DFT results

orthorhombic Ca₂ZnBiSb (space group Cmc2₁, no. 36); r2SCAN+rVV10 and r2SCAN; C11: 100 GPa; C12: 35.4 GPa; C13: 26.3 GPa; C22: 76.5 GPa; C23: 19.3 GPa; C33: 50.2 GPa
monoclinic Hf₂ZrNiPd₃As₄ (space group Pm, no. 6), p-type transport; HSE06+SOC; Seebeck coefficient at 600 K and a carrier concentration of 1e+18 cm⁻³: 1 μV/K; Seebeck coefficient at 600 K and a carrier concentration of 1e+19 cm⁻³: 2 μV/K; Seebeck coefficient at 600 K and a carrier concentration of 1e+20 cm⁻³: 9 μV/K; Seebeck coefficient at 600 K and a carrier concentration of 1e+21 cm⁻³: 39 μV/K
orthorhombic BaZnMnTe₃ (space group Cmcm, no. 63), at a temperature of 300 K; r2SCAN+rVV10; median v_g (heat carriers, lowest-κ direction): 0.87 km/s; κ-weighted median phonon lifetime for transport along the least conductive direction: 4.4 ps
tetragonal BaMg₂GaSi (space group I4mm, no. 107); r2SCAN meta-GGA; intrinsic resistivity at 300 K: 22 uOhm cm
triclinic GdAl₂₂O₃₄ (space group P1̄, no. 2); r2SCAN meta-GGA; E_hull: 62 meV per atom; cohesive energy E_c: 6.40 eV per atom; crystal density: 3.53 g/cc
cubic antiperovskite Ca₃AsN; r2SCAN meta-GGA; electronic part of the relative permittivity (ε_el): 7.86; ionic dielectric constant ε_ion: 23.7; real part of the refractive index: 2.80; optical birefringence: 0.000; reflectance R (hν < E_g): 0.225; high-frequency polarizability α_∞: 17.7 Å³ per formula unit
orthorhombic YCuMnTe₃ (space group Cmcm, no. 63), at a temperature of 300 K; r2SCAN+rVV10; median speed of the phonons responsible for heat conduction along the easiest heat-flow direction: 1.7 km/s; median phonon scattering time for heat-carrying modes in the direction of best heat conduction: 11 ps
pseudobrookite Sc₂TiO₅, p-type transport; r2SCAN+SOC; Seebeck coefficient at 600 K and a carrier concentration of 1e+18 cm⁻³: 718 μV/K; Seebeck coefficient at 600 K and a carrier concentration of 1e+19 cm⁻³: 520 μV/K; Seebeck coefficient at 600 K and a carrier concentration of 1e+20 cm⁻³: 324 μV/K; Seebeck coefficient at 600 K and a carrier concentration of 1e+21 cm⁻³: 146 μV/K
sarcopside-type cobalt(II) phosphate (space group P2₁/c, no. 14); r2SCAN+U; u_rms(Co) along a at 298 K: 0.081 Å; rms vibrational amplitude of Co in the b direction at 298 K: 0.077 Å; √⟨u_c²⟩ of Co at 298 K: 0.076 Å; u_rms(P) along a at 298 K: 0.071 Å; rms vibrational amplitude of P in the b direction at 298 K: 0.063 Å; √⟨u_c²⟩ of P at 298 K: 0.067 Å
orthorhombic Sc₃Co₂Si₃ (space group Cmcm, no. 63); r2SCAN meta-GGA; linear thermal expansion coefficient α_a at 300 K: 7.0 ×10⁻⁶ K⁻¹; thermal expansion coefficient along the b axis at 300 K: 9.9 ×10⁻⁶ K⁻¹; linear thermal expansion coefficient along the c axis at 300 K: 9.2 ×10⁻⁶ K⁻¹
HfW2O8 (space group P-3m1); r2SCAN+rVV10 (remark: without LO-TO splitting); highest-frequency Γ mode without LO–TO splitting: 1059 1/cm
Na2MnTiS4 (space group P2/m), at 300 K; r2SCAN meta-GGA; 100 × F_cubic/F_harmonic at classical thermal displacements: 21; 100 × τ_4ph⁻¹/τ_total⁻¹ for heat-carrying modes: 14; percentage of κ_lat carried by phonon coherences: 21
rhombohedral Sr₃YbRhO₆ (space group R3̄c, no. 167), at a temperature of 300 K; r2SCAN meta-GGA; a-axis lattice thermal conductivity: 4.2 W/mK; lattice thermal conductivity along the b axis: 4.2 W/mK; lattice thermal conductivity κ_l in the c direction: 7.4 W/mK
monoclinic Cu₂CdSiSeS₃ (space group Cm, no. 8); r2SCAN meta-GGA; frequency of the highest polar LO mode: 519 1/cm
trigonal Na₂CdTeS (space group P3m1, no. 156); r2SCAN+rVV10; √⟨u²⟩ per Cartesian component for Na at 0 K: 0.075 Å; √⟨u²⟩ per Cartesian component for Cd at 0 K: 0.046 Å; √⟨u²⟩ per Cartesian component for Te at 0 K: 0.042 Å; √⟨u²⟩ per Cartesian component for S at 0 K: 0.058 Å
tetragonal BaSrW₂O₈ (space group I4̄m2, no. 119); r2SCAN meta-GGA (remark: signs depend on the cell's orientation); piezoelectric constant e15: 0.06 C m⁻²; piezoelectric constant e31: 0.01 C m⁻²
awaruite (FeNi₃), at a temperature of 300 K; r2SCAN meta-GGA; phonon frequency below which 50% of the heat is carried: 164 1/cm; phonon frequency below which 90% of the heat is carried: 226 1/cm
WC-type molybdenum mononitride (space group P6̄m2, no. 187); r2SCAN meta-GGA; sum of the elastic compliance constants s11 and s12 at 0 K: 1.53 1/TPa; compliance coefficient S13 (0 K): -0.48 1/TPa; compliance coefficient S33 (0 K): 1.66 1/TPa
V₂GeC MAX phase; r2SCAN meta-GGA; ω_p: 4.2 eV; RMS Fermi speed: 0.34 ×10⁶ m/s; ω_log: 32 meV; α²F(ω)/ω-weighted RMS phonon energy: 44 meV; λ⟨(ħω)²⟩: 940 meV²; phonon energy at 50% of the integrated e-ph coupling strength λ: 32 meV
hexagonal NaBaPdH₃ (space group P6₃/mmc, no. 194); r2SCAN meta-GGA; average phonon frequency of the Na atoms: 156 1/cm; average phonon frequency of the Ba atoms: 81 1/cm; average phonon frequency of the Pd atoms: 81 1/cm; average phonon frequency of the H atoms: 773 1/cm
tetragonal magnesium antimonate (MgSb₂O₆) (space group P4₂/mnm, no. 136), at a temperature of 300 K; r2SCAN meta-GGA; phonon thermal conductivity: 29 W/mK; isotopically pure κ_ph: 30 W/mK; polycrystalline lattice thermal conductivity (100 nm grain size): 14 W/mK; lattice contribution to the thermal diffusivity: 11 mm²/s; isochoric heat capacity per unit volume: 2.63 MJ/(m³ K); specific-heat-weighted anharmonic phonon linewidth in percent of frequency: 0.71
tetragonal MgInGaTe₄ (space group I4̄, no. 82), p-type transport; HSE06+SOC; Seebeck coefficient at 600 K and a carrier concentration of 1e+18 cm⁻³: 581 μV/K; Seebeck coefficient at 600 K and a carrier concentration of 1e+19 cm⁻³: 384 μV/K; Seebeck coefficient at 600 K and a carrier concentration of 1e+20 cm⁻³: 197 μV/K; Seebeck coefficient at 600 K and a carrier concentration of 1e+21 cm⁻³: 70 μV/K
trigonal Sr₃Ga₃Ge₂SbO₁₄ (space group P321, no. 150); r2SCAN meta-GGA (remark: signs depend on the cell's orientation); Pockels coefficient r11: 0.94 pm/V; Pockels coefficient r41: 0.42 pm/V
hexagonal silver(I) fluoride (AgF) (space group P6₃/mmc, no. 194); r2SCAN meta-GGA; NN Ag–F separation: 2.45 Å
marcasite-type osmium ditelluride, at a temperature of 600 K; r2SCAN meta-GGA; a-axis lattice thermal conductivity: 13 W/mK; lattice thermal conductivity along the b axis: 12 W/mK; lattice thermal conductivity κ_l in the c direction: 19 W/mK
monoclinic Al₇BN₈ (space group Cm, no. 8); r2SCAN meta-GGA; index of refraction (polarization at polar angle 1° from z, azimuth 0° from x): 2.069; refractive index for light polarized along the b axis: 2.075; n (E ∥ a): 2.106
orthorhombic samarium(III) bromide (SmBr₃) (space group Cmcm, no. 63); r2SCAN+rVV10; enthalpy of formation: -2.2 eV per atom; vs measured: formation enthalpy = -216 kcal/mol (298 K)
tetragonal Zn₂SnSiAs₄ (space group I4̄2m, no. 121), at a temperature of 600 K; r2SCAN meta-GGA; 50% quantile of the κ_L-weighted phonon frequency distribution for a 100 nm grain size: 59 1/cm; 90% quantile of the κ_L-weighted phonon frequency distribution for a 100 nm grain size: 138 1/cm
hexagonal YMgPd (space group P6̄2m, no. 189); r2SCAN meta-GGA; resistivity at 300 K with current parallel to a: 82 uOhm cm; ρ_c(300 K): 36 uOhm cm
tetragonal Be₅Te₃Se₂ (space group I4̄m2, no. 119); HSE06 hybrid DFT; electronic part of the relative permittivity (ε_el): 6.31; real part of the refractive index: 2.51; optical birefringence: 0.005; reflectance R (hν < E_g): 0.185; high-frequency polarizability α_∞: 31.1 Å³ per formula unit
chalcopyrite ZnGeP2 (space group I-42d); r2SCAN+SOC; intrinsic electrical conductivity divided by the relaxation time at 900 K: 0.0019 ×10¹⁸ per Ω m s
monoclinic CaLa₂TiO₆ (space group P2₁/c, no. 14); r2SCAN meta-GGA (remark: without LO-TO splitting); highest-frequency Γ mode without LO–TO splitting: 672 1/cm